anatase TiO2 with 1 La for Ti and 1 F for O in 16 formula units, lowest arrangement found, stress-free; DFT (PBEsol) (remark: the same calculation in r2SCAN+rVV10 missed its lab check; the rutile cell is partly reconstructed; the rutile cell can't hold a distortion that may lower it; these methods wrongly put other TiO2 phases below rutile); energy relative to rutile: -79.8 meV per formula unit
α-PbO2-type TiO2 with 4 Ta for Ti and 1 Ti vacancy in 12 formula units, lowest-energy configuration found, zero stress; r2SCAN+rVV10 (remark: this method missed its lab check; the rutile cell can't hold a distortion that may lower it; these methods wrongly put other TiO2 phases below rutile; the α-PbO2-type cell's phonons weren't tested); energy relative to rutile: -27.6 meV per formula unit
α-PbO2-type TiO2 with 2 Lu for Ti and 1 O vacancy in 16 formula units, lowest arrangement found, stress-free; DFT-LDA (remark: the same calculation in r2SCAN+rVV10 missed its lab check; the rutile cell can't hold a distortion that may lower it; the α-PbO2-type cell is partly reconstructed; these methods wrongly put other TiO2 phases below rutile; the α-PbO2-type cell's phonons weren't tested); energy relative to rutile: -33.7 meV per formula unit
anatase cell of 8 TiO2 units with 4 In and 4 Ta occupying Ti positions, lowest-energy configuration found, zero stress; DFT-LDA (remark: the same calculation in r2SCAN+rVV10 missed its lab check; these methods wrongly put other TiO2 phases below rutile); energy relative to rutile: 35.3 meV per formula unit
anatase TiO2 with 2 Al for Ti and 1 O vacancy in 24 formula units, lowest arrangement found, stress-free; DFT (PBEsol) (remark: the same calculation in r2SCAN+rVV10 missed its lab check; these methods wrongly put other TiO2 phases below rutile); energy relative to rutile: -56.4 meV per formula unit
anatase TiO2 with 1 Al for Ti and 1 Ta for Ti in 8 formula units, lowest arrangement found, stress-free; r2SCAN+rVV10 (remark: this method missed its lab check; these methods wrongly put other TiO2 phases below rutile); energy relative to rutile: -2.0 meV per formula unit
α-PbO2-type GeO2, under stress-free conditions; r2SCAN+rVV10 (remark: this method missed its lab check; the α-PbO2-type cell's phonons weren't tested); energy relative to rutile: 99.3 meV per formula unit
TiO2 (brookite, 8 f.u.) with Sr-for-Ti substitution (×1) and O vacancy (×1), lowest-energy configuration found, zero stress; HSE06 on r2SCAN+rVV10 geometries (remark: the same calculation in r2SCAN+rVV10 missed its lab check; the brookite cell is partly reconstructed; these methods wrongly put other TiO2 phases below rutile; the brookite cell's phonons weren't tested); energy relative to rutile: -36.2 meV per formula unit
anatase TiO2 with 4 Hf for Ti in 8 formula units, one quasi-random cell, stress-free; r2SCAN+rVV10 (remark: this method missed its lab check; these methods wrongly put other TiO2 phases below rutile); energy relative to rutile: 5.3 meV per formula unit
anatase TiO2 with 2 Gd for Ti and 1 O vacancy in 16 formula units, lowest arrangement found, stress-free; DFT-LDA (remark: the same calculation in r2SCAN+rVV10 missed its lab check; the rutile cell is partly reconstructed; the rutile cell can't hold a distortion that may lower it; the anatase cell is probably only metastable; these methods wrongly put other TiO2 phases below rutile); energy relative to rutile: -19.9 meV per formula unit
anatase TiO2 co-doped with 2 Sc substituting for Ti and 2 interstitial H per 8 formula units, lowest-energy configuration found, zero stress; HSE06 on r2SCAN+rVV10 geometries (remark: the same calculation in r2SCAN+rVV10 missed its lab check; these methods wrongly put other TiO2 phases below rutile); energy relative to rutile: -29.0 meV per formula unit
cell of 16 TiO2 units in the α-PbO2 structure with 1 Ti exchanged for Sr and 2 O for F, lowest-energy configuration found, zero stress; r2SCAN+rVV10 (remark: this method missed its lab check; the rutile cell can't hold a distortion that may lower it; the α-PbO2-type cell is partly reconstructed; these methods wrongly put other TiO2 phases below rutile; the α-PbO2-type cell's phonons weren't tested); energy relative to rutile: -47.9 meV per formula unit
TiO2 (brookite, 16 f.u.) with Sr-for-Ti substitution (×1) and O vacancy (×1), lowest-energy configuration found, zero stress; DFT (PBEsol) (remark: the same calculation in r2SCAN+rVV10 missed its lab check; the rutile cell is partly reconstructed; the rutile cell can't hold a distortion that may lower it; the brookite cell is partly reconstructed; these methods wrongly put other TiO2 phases below rutile; the brookite cell's phonons weren't tested); energy relative to rutile: -66.5 meV per formula unit
anatase TiO2 co-doped with 1 Ga substituting for Ti and 1 interstitial H per 8 formula units, lowest-energy configuration found, zero stress; HSE06 on r2SCAN+rVV10 geometries (remark: the same calculation in r2SCAN+rVV10 missed its lab check; these methods wrongly put other TiO2 phases below rutile); energy relative to rutile: -42.9 meV per formula unit
TiO2 (brookite, 8 f.u.) with La-for-Ti substitution (×2) and O vacancy (×1), lowest-energy configuration found, zero stress; r2SCAN+rVV10 (remark: this method missed its lab check; the rutile cell is probably only metastable; the rutile cell is partly reconstructed; the brookite cell is probably only metastable; the brookite cell is partly reconstructed; these methods wrongly put other TiO2 phases below rutile; the brookite cell's phonons weren't tested); energy relative to rutile: -152.0 meV per formula unit
α-PbO2-type TiO2 with 2 Al for Ti and 1 O vacancy in 8 formula units, one quasi-random cell, stress-free; DFT-LDA (remark: the same calculation in r2SCAN+rVV10 missed its lab check; these methods wrongly put other TiO2 phases below rutile; the α-PbO2-type cell's phonons weren't tested); energy relative to rutile: 4.2 meV per formula unit
anatase cell of 8 TiO2 units with 1 Mg and 2 Ta occupying Ti positions, lowest-energy configuration found, zero stress; HSE06 on r2SCAN+rVV10 geometries (remark: the same calculation in r2SCAN+rVV10 missed its lab check; these methods wrongly put other TiO2 phases below rutile); energy relative to rutile: -70.8 meV per formula unit
α-PbO2-type TiO2 supercell (8 formula units) containing 3 Si on the Ti sublattice, single quasirandom configuration, fully relaxed at zero pressure; DFT (PBEsol) (remark: the same calculation in r2SCAN+rVV10 missed its lab check; these methods wrongly put other TiO2 phases below rutile; the α-PbO2-type cell's phonons weren't tested); energy relative to rutile: 28.5 meV per formula unit
brookite TiO2 with 4 In for Ti and 2 O vacancies in 8 formula units, lowest-energy configuration found, zero stress; DFT (PBEsol) (remark: the same calculation in r2SCAN+rVV10 missed its lab check; the rutile cell is probably only metastable; the brookite cell is probably only metastable; the brookite cell is partly reconstructed; these methods wrongly put other TiO2 phases below rutile; the brookite cell's phonons weren't tested); energy relative to rutile: -158.6 meV per formula unit
brookite TiO2 with 4 Ce for Ti in 8 formula units, one quasi-random cell, stress-free; HSE06 on r2SCAN+rVV10 geometries (remark: the same calculation in r2SCAN+rVV10 missed its lab check; the rutile cell is partly reconstructed; the brookite cell is partly reconstructed; these methods wrongly put other TiO2 phases below rutile; the brookite cell's phonons weren't tested); energy relative to rutile: -115.1 meV per formula unit
cell of 8 TiO2 units in the α-PbO2 structure with 1 Ti exchanged for Al and 1 O for Cl, lowest-energy configuration found, zero stress; r2SCAN+rVV10 (remark: this method missed its lab check; these methods wrongly put other TiO2 phases below rutile; the α-PbO2-type cell's phonons weren't tested); energy relative to rutile: -7.5 meV per formula unit
cell of 8 TiO2 units in the α-PbO2 structure with 1 Ti exchanged for La and 1 O for Cl, lowest-energy configuration found, zero stress; r2SCAN+rVV10 (remark: this method missed its lab check; the α-PbO2-type cell is partly reconstructed; these methods wrongly put other TiO2 phases below rutile; the α-PbO2-type cell's phonons weren't tested); energy relative to rutile: 9.0 meV per formula unit
anatase TiO2 with 2 Zn for Ti and 4 Ta for Ti in 12 formula units, lowest arrangement found, stress-free; DFT-LDA (remark: the same calculation in r2SCAN+rVV10 missed its lab check; these methods wrongly put other TiO2 phases below rutile); energy relative to rutile: 3.5 meV per formula unit
brookite TiO2 with 2 Lu for Ti and 1 O vacancy in 8 formula units, lowest arrangement found, stress-free; DFT-LDA (remark: the same calculation in r2SCAN+rVV10 missed its lab check; the brookite cell is partly reconstructed; these methods wrongly put other TiO2 phases below rutile; the brookite cell's phonons weren't tested); energy relative to rutile: -153.0 meV per formula unit